DFT results

According to HSE06, tetragonal Ni<sub>2</sub>B (space group I4/mcm, #140) (remark: not checked against measurements; this method has a lower state, which isn't used) has an A<sub>FS</sub> (sum of spin-up and spin-down) of 39.5 Å⁻², a mean Fermi velocity v<sub>F</sub> of 5.88 ×10⁵ m/s and a g(E<sub>F</sub>), electronic density of states per atom at the Fermi level of 0.385 states/(eV atom). At the HSE06-D3(BJ)//r2SCAN+rVV10 level, the reaction SnCl2* + 2 F* → Sn vacancy + SnF2Cl2(g) at a top Sn atom (originally bonded to 6 F) on (001) SnF<sub>4</sub> surface (lateral cell area of 1.65 nm²) (remark: not checked against measurements; a state may be metastable) shows an energy required for desorption of the etch product of 3.25 eV. According to r2SCAN+rVV10, the reaction H* + H* → H2(g) (recombinative desorption) at neighbouring atoms of two dimers in one row (Si-H and Si-H) on otherwise clean Si(001)-2×1, calculated in a cell of four dimers (1.18 nm² cell) (remark: a bare dimer is flat rather than buckled in some state; an unconfirmed saddle) has a ZPE correction to E<sub>a</sub> of -0.10 eV. At the ωB97M-V/SMD//B3LYP-D4 level, the reaction of HF with GeH(OH)<sub>2</sub>(GeH<sub>3</sub>) in water to give GeH<sub>4</sub> and GeHF(OH)<sub>2</sub> (1 molar in pure water, molecules treated as undissociated, explicit solvent omitted) (remark: checked against only a few measurements; the continuum hydrates HF too weakly) shows a Gibbs free energy of reaction at 25 °C of -50.1 kJ mol⁻¹ and an electronic reaction energy of -40.7 kJ mol⁻¹. According to PBEsol on HSE06 geometries, interstitial C in cubic diamond (C) (charge -1, spin 1/2, about C2v symmetry, nucleus: C with 3 C at 1.30 to 1.40 Å, part of the defect, 1.3 Å from the atom with the most spin) has an isotropic ¹³C hyperfine coupling constant of -14.9 MHz, an axial component b of the carbon-13 hyperfine tensor (A∥ = a + 2b) of 7.81 MHz and a spin-up minus spin-down electron count in the atom's Voronoi cell of 0.095 electrons. At the r²SCAN level, Si-doped monoclinic ZrO<sub>2</sub> (P21/c) with 6.25% of cation sites substituted (epitaxial constraint: polar phase (001), biaxial strain -2%, orientation of lowest energy for this phase, 1 SQS, Zr<sub>30</sub>Si<sub>2</sub>O<sub>64</sub>) (remark: not checked against measurements; the monoclinic phase is strongly distorted) shows a direction-averaged clamped-strain static permittivity of 19.4, a zero-frequency out-of-plane permittivity, strain-clamped, with the long axis along the film normal and an in-plane twofold axis of 17.6, a tr(ε<sub>∞</sub>)/3 of 4.74, a minimum principal value of the static relative permittivity tensor at fixed strain of 16.8, an intermediate principal component of the static permittivity tensor (clamped) of 18.6 and an ε<sub>max</sub>^S (static, largest principal value) of 22.8. At the r²SCAN level, a Ga atom (bonded to 5 O; 2.48 Å from the defect) at interstitial H (charge +1; as a hydroxyl; nearest metals Zn at 2.3 Å, Zn at 2.4 Å, Ga at 2.5 Å, In at 2.9 Å and In at 2.9 Å) in amorphous In-Ga-Zn oxide (In:Ga:Zn = 2:1:3) (remark: such values missed their lab check; a learned potential made the glass; the sign means little, as η is near 1) shows a ⁷¹Ga quadrupole coupling constant (C_Q) of 24.8 MHz and a quadrupolar asymmetry parameter η<sub>Q</sub> of 0.96. At the one-shot HSE06 on r2SCAN+rVV10 orbitals and geometries level, an unsupported (110) thin film of fluorite-structured CeO<sub>2</sub> (Fm-3m) with 8 cation layers (1 × (O → 2 Cl) per face per cell, cell area 42 Å²) (remark: not checked against measurements) shows a surface formation energy (mean of both faces, relative to the crystal and free HCl and H2O at 0 K) of 0.32 J/m², an energy relative to the bulk cubic (fluorite, Fm-3m) phase and free HCl and H2O at 0 K of 105.3 meV per cation, an energy of the exchange reaction between the bare film and HCl, evolving H<sub>2</sub>O, per O replaced by 2 Cl (negative if exothermic) of -2.179 eV and an ionisation energy change ΔIE from the bare film (bulk band-edge reference, two-face average) of 3.15 eV. At the r2SCAN+rVV10 level, the reaction SiMe2(tBu)(NMe2) → SiMe2(tBu)* + NMe2* (SiMe2(tBu)(NMe2) = (tert-butyl)(dimethylamino)dimethylsilane) on clean TiN(100) (lateral cell area: 1.16 nm²) shows a d<sub>TS</sub>(Si–N) of the bond cleaved in the reaction of 2.58 Å, a lower bound on the imaginary frequency of the transition state of 83 cm-1 and a zero-point vibrational energy (ZPVE) correction to the transition-state energy vs separated reactants of -0.03 eV. According to rev-vdW-DF2, SnCl<sub>4</sub> adsorbed on the bare (110) facet of W (coverage 0.88 per nm², reacted: split into Sn (on W) and 4 × Cl (on W), 4 Sn-Cl bonds opened) has a d<sub>min</sub>(Sn_ads-W_surf) of 2.75 Å. At the HSE06 on r2SCAN geometries level, an In atom (bonded to 5 O at 2.07 to 2.26 Å) in a-In–Ga–Zn–O with cation ratio In:Ga:Zn = 1:1:2 (quenched structure 6, no defects) (remark: such values missed their lab check, which had only other elements; a learned potential made the glass) shows a quadrupole coupling constant C_Q of ¹¹⁵In of 234 MHz. According to LDA, a (100) superlattice of rutile TiO2 and SiO2 (3 and 3 cation planes in turn, stress-free, space group P2/m, the ideal rutile cell's axes, single domain at 0 K and fixed strain) (remark: the same calculation in r2SCAN+rVV10 missed its lab check; undoped rutile TiO2 comes out much too soft) has an out-of-plane dielectric constant between fields of ±1 MV/cm of 22.1, an induced polarization perpendicular to the layers at E = 1 MV/cm of 1.87 μC cm⁻² and a dielectric energy density under a field of 1 MV/cm applied normal to the layers of 0.94 J/cm³. At the LAK level, Ni2ZnGe (space group Fm-3m) (remark: not checked against measurements) shows an A<sub>FS</sub> (sum of spin-up and spin-down) of 42.5 Å⁻², a mean Fermi velocity v<sub>F</sub> of 7.16 ×10⁵ m/s and a g(E<sub>F</sub>), electronic density of states per atom at the Fermi level of 0.437 states/(eV atom). According to PBEsol on HSE06 geometries, interstitial Al in wurtzite AlN (space group P6<sub>3</sub>mc, #186) (charge +2, spin 1/2, about C3v symmetry, nucleus: Al with 4 N at 1.83 to 2.21 Å and 1 Al at 2.41 Å, 2.41 Å from the atom with the most spin, mean of 3 alike) (remark: this charge is never the stable one; the isotropic part lacks core polarization) has a ²⁷Al isotropic hyperfine coupling constant of -7.35 MHz and a b(²⁷Al) = (A<sub>∥</sub> − A<sub>iso</sub>)/2 of 4.44 MHz. According to transition-state theory on r2SCAN+rVV10, the reaction [C4H9S]* + Hf(NMe2)4 → NMe2* + [C4H9S]Hf(NMe2)3 (Hf(NMe2)4 = tetrakis(dimethylamido)hafnium) at a full inhibitor layer of butanethiol (bound by BuSH + OH* → C4H9S* + H2O; 3.1 per nm²), less one molecule per cell, on non-crystalline Ta<sub>2</sub>O<sub>5</sub> with 4.7 surface OH groups per square nanometer (A = 1.27 nm², P = 10 Pa) (remark: not checked against measurements; no saddle was found; one patch of a glass that a learned potential made; the products lie above the transition state; the slab has a lower form; with estimated vibrations) has a log10 of the net rate per site in s⁻¹ at 150 °C, ignoring competing reactions of 4.1, a log10 of the net rate per site in s⁻¹ at 250 °C, ignoring competing reactions of 4.0 and a log10 of the net rate per site in s⁻¹ at 350 °C, ignoring competing reactions of 2.9. According to PBEsol, the fcc Ir(111) / 7 atomic planes of Ta-terminated WC-type TaN(0001) / fcc Ir(111) junction (listed from the bottom up, matched at 16:13:16 surface cells, strained by up to 1.8%, each crystal's close-packed rows turned from the last one's by 14° then 14°, the two leads twinned) (remark: the same calculation in r2SCAN missed its lab check; an idealized interface) has an interfacial adhesion energy of the top Ir on TaN of 6.17 J/m².